DFT results

crystal; space group; system; functional; distance from the N atom to its nearest neighbour, Se (charge +1) [Å]; distance from the N atom to its nearest neighbour, Se (charge 0) [Å]; distance from the N atom to its nearest neighbour, Ge (charge -1) [Å]
cristobalite-like GeSe₂; I-42d, #122; N interstitial; HSE; 1.82; 1.80; 1.87